At the PBE+D3(BJ) level, bismuth telluride (Bi2Te3) (#166) (+1.2% biaxial strain in the (0001) plane) shows a strain perpendicular to the (0001) plane of -1.324 %.
According to r2SCAN, bct Sn (#139) (-3.6% uniaxial strain along [100], other dimensions held) (remark: doubtful) has an energy relative to the unstrained structure of 7.721 meV/atom.
According to PBEsol, a freestanding sheet of SnGeTe4 has a work function of 5.1 eV.
At the PBEsol level, Be (#194) (at 12 GPa) shows an average DOS within approximately ±0.2 eV of the Fermi level of 0.055 states/eV per atom, an intraband plasma frequency ωp (isotropic average) of 5.870 eV, a ħω_p,ab of 6.288 eV, a c-axis Drude plasma frequency of 4.926 eV, an orientation-averaged ρλ product of 18.36 10⁻¹⁶ Ω m² and a basal-plane ρλ of 16.33 10⁻¹⁶ Ω m².
According to PBE+D3, lead mercury telluride (PbHgTe2) (#160) has a theoretical E_gap of 0.3 eV.
According to SevenNet-l3i5 (machine-learned potential), indium gallium phosphide (InGaP2) (#115) has a C44 of 42.77 GPa, a VRH Poisson's ratio of 0.259, a Vickers hardness (empirical model) of 5.517 GPa, a polycrystalline longitudinal elastic wave velocity vl of 5.089 km/s, a shear sound speed (polycrystalline) of 2.904 km/s and a θD^el of 334.9 K.
According to optB88-vdW, strontium zirconium lead oxide (Sr2ZrPbO6) (#225) (remark: doubtful: it includes the strain energy of another functional's geometry) has an E_f of -2.8 eV atom⁻¹.
At the r2SCAN level, In6PNAs2Sb2 (Cm) (+1.2% shear strain between [100] and [010]) shows an average nearest-neighbor distance of 2.502 Å, a shortest N–neighbor distance in the first coordination shell of 2.197 Å and a first-shell N bond distance (max.) of 2.386 Å.
According to PBE, antiperovskite Co3ZnN (spins ferromagnetic) has a volume of 10 Å³/atom.
According to AM05, HfTa2TiO8 (Pm) (at 8 GPa) has an average DOS within approximately ±0.4 eV of the Fermi level of 0.446 states/eV per atom, a spin polarization near the Fermi level of 21.97 % and a largest local magnetic moment (spin contribution) of 0.341 Bohr magnetons.
According to PBE, lithium cadmium zinc phosphide (Li2CdZnP2) (#160) (-2% biaxial strain in the (0001) plane) has a theoretical E_gap of 1.1 eV.
At the PBEsol level, FeB (Pnma) (-4.5% uniaxial strain along [100], other dimensions held) shows a magnetic moment of 0.5 μ_B/atom. In experiments on unstrained FeB (FeB type, Pnma), the saturation moment per atom is 0.56 μB (bulk magnetic measurements).